Relaxed structures from a DFT study of the reaction Mo((CH3)3CN)2(N(CH3)2)2* → Mo((CH3)3CN)2(CH3NCH2)(N(CH3)2)* + H* on Mo(110) precovered with 14.3 Si per nm²

They can include metastable forms and reference structures, such as a clean host or a free molecule. Learned potentials proposed many of the starting structures, and made any amorphous part.

A slab (Mo100Si25), relaxed in rev-vdW-DF2 with the first 50 atoms held:
125
Lattice="13.6343 0 0 -4.5448 12.8545 0 0 0 30" pbc="T T F"
Mo 0 0 6
Mo 2.727 0 6
Mo 5.454 0 6
Mo 8.181 0 6
Mo 10.907 0 6
Mo -0.909 2.571 6
Mo 1.818 2.571 6
Mo 4.545 2.571 6
Mo 7.272 2.571 6
Mo 9.998 2.571 6
Mo -1.818 5.142 6
Mo 0.909 5.142 6
Mo 3.636 5.142 6
Mo 6.363 5.142 6
Mo 9.089 5.142 6
Mo -2.727 7.713 6
Mo 0 7.713 6
Mo 2.727 7.713 6
Mo 5.454 7.713 6
Mo 8.181 7.713 6
Mo -3.636 10.284 6
Mo -0.909 10.284 6
Mo 1.818 10.284 6
Mo 4.545 10.284 6
Mo 7.272 10.284 6
Mo 0.909 1.286 8.226
Mo 3.636 1.286 8.226
Mo 6.363 1.286 8.226
Mo 9.089 1.286 8.226
Mo 11.816 1.286 8.226
Mo 0 3.856 8.226
Mo 2.727 3.856 8.226
Mo 5.454 3.856 8.226
Mo 8.181 3.856 8.226
Mo 10.907 3.856 8.226
Mo -0.909 6.427 8.226
Mo 1.818 6.427 8.226
Mo 4.545 6.427 8.226
Mo 7.272 6.427 8.226
Mo 9.999 6.427 8.226
Mo -1.818 8.998 8.226
Mo 0.909 8.998 8.226
Mo 3.636 8.998 8.226
Mo 6.363 8.998 8.226
Mo 9.089 8.998 8.226
Mo -2.727 11.569 8.226
Mo 0 11.569 8.226
Mo 2.727 11.569 8.226
Mo 5.454 11.569 8.226
Mo 8.181 11.569 8.226
Mo 5.45 0.012 10.431
Mo 10.903 -0.001 10.442
Mo -0.904 2.572 10.443
Mo 4.549 2.559 10.431
Mo 3.647 5.143 10.413
Mo 6.371 5.141 10.427
Mo 9.096 5.135 10.441
Mo -1.809 5.152 10.444
Mo 0.914 5.154 10.435
Mo 2.727 7.713 10.431
Mo 8.183 7.717 10.447
Mo 10.905 7.708 10.447
Mo -0.918 10.284 10.427
Mo 1.807 10.282 10.413
Mo 4.54 10.272 10.436
Mo 7.263 10.274 10.444
Mo 9.992 10.29 10.441
Mo 0.004 0.013 10.462
Mo 2.719 0.008 10.463
Mo 1.823 2.573 10.454
Mo 7.28 2.563 10.464
Mo 9.994 2.558 10.462
Mo 0.001 7.72 10.458
Mo 5.453 7.706 10.458
Mo 3.631 12.852 10.454
Mo 11.817 1.286 12.644
Mo 2.762 3.846 12.607
Mo 0.03 3.873 12.633
Mo 5.464 3.87 12.624
Mo 1.827 6.409 12.636
Mo 4.524 6.423 12.642
Mo 7.257 6.408 12.647
Mo -1.804 9.016 12.647
Mo 0.929 9.003 12.642
Mo 3.627 9.017 12.635
Mo -0.011 11.555 12.625
Mo 2.691 11.579 12.608
Mo 5.423 11.554 12.633
Mo 0.901 1.313 12.742
Mo 3.644 1.289 12.679
Mo 6.356 1.282 12.68
Mo 9.098 1.258 12.742
Mo 8.206 3.864 12.662
Mo 10.934 3.871 12.667
Mo -0.926 6.439 12.704
Mo 9.974 6.402 12.661
Mo 6.379 8.987 12.706
Mo 9.114 9.023 12.66
Mo -2.753 11.561 12.662
Mo 8.154 11.554 12.668
Si 10.788 0.063 14.706
Si -0.785 2.509 14.706
Si 1.663 4.851 14.693
Si 5.7 5.326 14.708
Si 2.727 7.715 14.676
Si 10.881 7.659 14.703
Si 8.211 7.764 14.703
Si -0.245 10.098 14.709
Si 3.794 10.574 14.692
Si 2.438 0.031 14.783
Si 5.091 0.019 14.76
Si 7.579 0.074 14.844
Si 13.403 0.064 14.79
Si 2.422 2.496 14.846
Si 7.569 2.538 14.786
Si 10.23 2.507 14.791
Si 4.909 2.55 14.76
Si 0.194 7.639 14.772
Si 5.26 7.784 14.771
Si -0.692 4.965 14.909
Si 10.499 5.109 14.941
Si 8.068 5.303 14.909
Si -2.613 10.122 14.909
Si 8.589 10.312 14.94
Si 6.149 10.464 14.909
